A neutral missing K atom (VK) (14-fold site) in K3Cu3P2 (R-3m) (32-atom cell, from the pure elements) was studied in DFT (r2SCAN), where its defect formation energy equals 1.78 eV.
Within MEAM (force field), the (111) surface of Co (Fm-3m) (6.0 Å film) is found to have a surface energy of 2.09 J/m2. In experiments on Co (Fm-3m), the mean surface energy is 2.282 J/m² (high temperature, near melting point).
KNaPdS2 (Cmc2_1) was studied in PET-OMat-S (machine-learned potential), where its shear modulus (Hill average) equals 17.07 GPa, its Young's modulus (Hill average) equals 43.94 GPa, its Poisson's ratio (Hill average) equals 0.287, its longitudinal speed of sound in a polycrystal equals 4.122 km/s, its transverse speed of sound in a polycrystal equals 2.252 km/s and its elastic Debye temperature equals 263.1 K.
Ge substituting for Zn in chalcopyrite ZnSiAs2 (I-42d) (6.25% Ge) was studied in hybrid DFT (HSE06), where its calculated widest gap near the Fermi level equals 0.732 eV, its calculated gap between filled and empty levels equals 0.469 eV, its net spin moment of the cell equals 0.000 μB and its largest spin moment on one atom equals 0.000 μB. Measurements on undoped ZnSiAs2 (chalcopyrite, I-42d) find a band gap of 1.7 eV (300 K, direct).